DFT results

TiRuNbN3 (space group P3m1); PBE; volume per atom 10.2 Å^3/atom
ordered Sn0.75Ge0.25O2 (space group C2/m, No. 12), -0.8% strain applied along the [010] axis; rigid-ion Morse (force field); strain energy per atom 0.859 meV per atom; uniaxial stress (tension positive) -3.069 GPa
rubidium platinum palladium carbide Rb4PtPdC4 (space group P-3m1, No. 164), (0001) in-plane biaxial strain of +1.5%; PET-MAD-S 1.6 (machine-learned potential); lowest zone-center optical phonon frequency (negative if imaginary) 36.06 1/cm
NiO2 (nickel dioxide) (space group Fd-3m, No. 227); vdW-DF2; volume per atom 11.2 Å^3/atom